DFT results

compound	space group	system	method	calculated smallest valence-to-conduction band gap at the same k-point [eV]
tetragonal MnK3Cl5	I4/mcm, #140	spins alternating (101) planes	MGGAC	4.625